HfCrIr2 (P2/m) by DFT (LDA) (remark: doubtful: it includes the strain energy of another functional's geometry) → formation enthalpy -0.44 eV per atom
In2S2Se (R-3m, rhombohedral) by PET-MAD-S 1.6+D3(BJ) (machine-learned potential) → bulk elastic modulus 42 GPa